First-principles data

At the DFT (r2SCAN) level, the Pd₂B/H-terminated diamond(001) contact shows an interfacial energy of 1.46 J/m².
At the r2SCAN with hybrid band edges level, a-Be₀.₆Ge₀.₄O₁.₂N₀.₁₃ in contact with InAs (remark: a learned potential made the glass; this method failed its lab check) shows an electron barrier from InAs into Be₀.₆Ge₀.₄O₁.₂N₀.₁₃ of 2.622 eV and a hole barrier from InAs into Be₀.₆Ge₀.₄O₁.₂N₀.₁₃ of 3.079 eV.
At the DFT (r2SCAN) level, Y_Ti at the Ti(0001)/4H-SiC(0001) interface (0.76×10¹⁴ atoms/cm²) (remark: an idealized interface; this method failed its lab check on Si and Ge) shows an n-type SBH modulation by the interfacial dopant, relative to the undoped contact of 0.01 eV.
At the DFT (r2SCAN) level, a crystalline Rh gate on a-HfO₂, interfacial oxygen 2 nm⁻² (remark: a learned potential made the glass) shows a Φm,vac (separated metal slab) of 5.683 eV and a work of separation with slabs frozen at the interface geometry of 1.639 J/m².
At the r2SCAN+rVV10 level, a MoSi₂(001) [I4/mmm]/CrO₂(100) [P4₂/mnm] stack shows an interfacial work of separation of 3.49 J/m², a shortest distance across the interface of 1.64 angstrom and a ΔΦ (MoSi₂ relative to CrO₂) of -1.81 eV.
According to DFT (r2SCAN), the Pt₃Sn/AlAs(001) contact has an interfacial energy of -0.01 J/m².
At the r2SCAN+rVV10 with HSE06 band edges level, the Cu(100) [Fm-3m]/Si₂N₂O(110) [Cmc2₁] interface (remark: this method failed a lab check: a barrier's change between two metals on one substrate) shows an n-type barrier height of 4.02 eV and a p-type barrier height of 2.63 eV.
At the DFT (r2SCAN) level, the LaZn₄/AlN(000-1) contact shows an interfacial energy of 1.57 J/m².